First-principles data

When the O-decorated V_N near the interface between Al2SiO5 and GaN(0001) (1.5 Å into the GaN from interface 1, the Ga face, (0001), of GaN against Al2SiO5) is calculated with HSE06 (remark: one site in one model; shallow levels aren't counted), the charge state stable throughout the band gap of GaN is 1 e.